DFT results

compound; symmetry; method; stiffness matrix element C44 [GPa]; Hill-averaged Poisson ratio; isotropic aggregate VP [km/s]; polycrystalline transverse sound velocity [km/s]; elastic-constant Debye temperature TD [K]
cubic VRu3; No. 221; PBEsol+SOC; 199.1; 0.284; 6.792; 3.728; 522.7